First-principles data

We ran r2SCAN on the F–B complex (Fᵢ–B_{C}) in 4H-silicon carbide [#186] (4H polytype, charge +4, Cs symmetry, atom: the defect's B, with 3 C and 3 Si as neighbours) and found that its maximum eigenvalue of the atom's 3×3 on-site Hessian block (all other atoms frozen) is 13.8 eV/Å², its middle eigenvalue of the on-site force-constant matrix with all other atoms held fixed is 11.7 eV/Å² and its on-site force constant along the softest direction (all other atoms fixed) is 8.72 eV/Å².
We ran r2SCAN on the Si–Mn complex (SiGa–MnGa) in GaN (gallium(III) nitride) (charge 0, Cs symmetry, atom: the defect's Si, with 4 N as neighbours) and found that its maximum eigenvalue of the atom's 3×3 on-site Hessian block (all other atoms frozen) is 32.6 eV/Å², its middle eigenvalue of the on-site force-constant matrix with all other atoms held fixed is 29.5 eV/Å² and its on-site force constant along the softest direction (all other atoms fixed) is 28.0 eV/Å².